Computed values

Formula, System, Functional, Remark, Quadrupolar coupling C_Q(²H) [MHz], η (EFG)
amorphous In-Ga-Zn-O (In:Ga:Zn = 2:1:3), "H atom (of a hydroxyl; nearest O at 1.012 and 1.62 Å; its O has Ga at 1.91 Å (which has 4 O), Zn at 2.23 Å (5 O), In at 2.30 Å (6 O)) at interstitial H (charge +1; as a hydroxyl; nearest metals Ga at 2.2 Å, Zn at 2.4 Å, Zn at 2.6 Å, Ga at 2.9 Å and In at 2.9 Å)", DFT (r2SCAN), "such values missed their lab check, which had only other elements; a learned potential made the glass", 0.169, 0.05